First-principles data

ZrVS3Se (Pm), +0.75% strain applied along the [010] axis by r²SCAN+rVV10 -> DOS near EF (about ±0.2 eV) 0.324 states/eV per atom, near-EF spin polarization 80.19 %, max. atomic spin moment ms 1.319 Bohr magnetons
Sc5GeTe4 (I4/m), +3% shear, axes [100] and [001] by DFT (r2SCAN) -> DOS near EF (about ±0.2 eV) 0.613 states/eV per atom, E(ε) − E(0) 2.064 meV atom⁻¹, shear component of the stress tensor 0.881 GPa